amorphous SiO2 with 4.1 OH per nm², reaction O-H* + BCl3 → O-BCl2* + HCl (first ligand exchange), 1.45 nm² cell by transition-state theory on HSE06-D3(BJ)//r2SCAN+rVV10 (remark: r2SCAN+rVV10 missed its lab check on barriers; one patch of a glass that a learned potential made) => log10 of the rate constant in s⁻¹ from the adsorbed state at 100 °C 8.2, log10 of the rate constant in s⁻¹ from the adsorbed state at 200 °C 9.2, log10 of the rate constant in s⁻¹ from the adsorbed state at 300 °C 9.9, log10 of the rate constant in s⁻¹ from the adsorbed state at 400 °C 10.3